Calculated properties

* barium metatantalate (BaTa₂O₆) (No. 162), (112̄0) plane strained biaxially by -3%: DFT-HSE06 theoretical direct band gap 6.084 eV; vs observed: unstrained BaTa2O6 (tetragonal, P4/mbm): band gap = 3.8 eV